Computed values

formula; space group; case; method; remark; average nearest-neighbor distance at the 6-coordinate Ca site [Å]
Ca2ZnO3; No. 12; -; r2SCAN; -; 2.344
CaSe2; No. 12; -; PBEsol; -; 2.937
CaPb2I6; No. 12; -; r²SCAN+rVV10; -; 3.142
ordered Ca2SeBr0.5Cl1.5; No. 8; -; r2SCAN; -; 2.880
Ca2P2O7; No. 12; -; r2SCAN; -; 2.349
Ca2AuAs; No. 160; on the lattice of Ba2AuAs; r2SCAN; doubtful: two programs disagree under PBEsol; 3.295
Ca3Zr2TiN6; No. 12; -; r2SCAN; -; 2.467